According to MACE-MPA-0 (machine-learned potential), TiNiSi4 (11-20) in R-3m (film 5.5 angstroms in thickness) has a surface energy of 1.52 J/m².

According to GGA-PBEsol, In3GaSbN3 in Pm has a theoretical band gap of 0.00 eV.

According to LDA, HgTe (10-10) in P3221 (film 15.1 angstroms in thickness) has an ionization energy of 5.42 eV. Experimentally, HgTe (F-43m) has an ionisation energy of 5.5 eV (photoelectric threshold).

At the GGA-PBE level, zincblende BAs (110) (film 8.5 angstroms in thickness) shows a theoretical smallest direct gap of 1.304 eV. Measurements on bulk BAs (F-43m) find a smallest direct gap of 4.12 eV (298 K, ellipsometry).

At the GGA-PBEsol level, FeCo2 in I4/mmm shows a magnetic moment of 1.92 μB per atom.

According to LDA, the (101) surface of L10 NiFe in P4/mmm (10.3 Å film) has a density of states within about 0.2 eV of the Fermi level of 0.921 states/eV per atom, a spin polarisation near the Fermi level of -60.54 % and a largest spin moment on one atom of 2.759 μB.

At the r²SCAN+D3(BJ)-ATM level, the In_Si defect (next to 1 Hf, 2 Si, 4 Ti and 2 Zr) in HfZrTi2Si4 in P-1 (1 out of 16) (remark: doubtful: it includes the strain energy of another functional's geometry) shows a substitution energy of 1.91 eV.

According to HSE06@PBE, Li2Sr2Mg2O5 in P-3m1 has a theoretical widest gap near the Fermi level of 5.018 eV and a theoretical gap between filled and empty levels of 5.018 eV.

According to PBEsol+D3(BJ)+U, Be3ZnSSe3 in R3m has a volume of 16.9 Å³ per atom.

At the GGA-PBEsol level, the (11-20) surface of YInTeSe in R3m (6.3 Å film) shows a theoretical band gap of 1.13 eV.

At the LDA level, InGa2Al2Sb5 (11-20) in R3m (film 4.5 angstroms in thickness) shows an ionization energy of 5.15 eV.

At the HSE06@PBE level, Ga3PSb2 (100) in Imm2 (film 8.3 angstroms in thickness) shows a theoretical band gap of 1.42 eV.